Computed values

## titanium trialuminide (space group I4/mmm), W dopant on an Al site, Al 2b site, D0_22 structure
GGA-PBEsol results
remark: not checked against measurements
ΔE_f relative to the most stable W site (Al-rich limit set by E_f = 0 for a native defect): 2.68 eV
ΔE_f relative to the most stable W site (Ti-rich limit set by E_f = 0 for a native defect): 0.19 eV
defect formation energy relative to the lowest-energy W site, with chemical potentials halfway between their extremes: 1.44 eV

## scandium trialuminide (space group Pm-3m), W dopant on a Sc site
RPBE results
remark: not checked against measurements
ΔE_f relative to the most stable W site (Al-rich limit set by E_f = 0 for a native defect): 0.00 eV
ΔE_f relative to the most stable W site (Sc-rich limit set by E_f = 0 for a native defect): 1.75 eV
defect formation energy relative to the lowest-energy W site, with chemical potentials halfway between their extremes: 0.26 eV

## titanium disilicide (space group Fddd), W dopant on a Si site, cell axes in order of increasing length a, b, c
r²SCAN results
remark: not checked against measurements
ΔE_f relative to the most stable W site (Ti-rich limit set by E_f = 0 for a native defect): 0.62 eV
ΔE_f relative to the most stable W site (Si-rich limit set by E_f = 0 for a native defect): 6.11 eV
defect formation energy relative to the lowest-energy W site, with chemical potentials halfway between their extremes: 3.36 eV

## niobium disilicide (space group P6222), W dopant on a Si site
GGA-PBEsol results
remark: not checked against measurements
ΔE_f relative to the most stable W site (Nb-rich limit set by E_f = 0 for a native defect): 0.00 eV
ΔE_f relative to the most stable W site (Si-rich limit set by E_f = 0 for a native defect): 6.33 eV
defect formation energy relative to the lowest-energy W site, with chemical potentials halfway between their extremes: 3.06 eV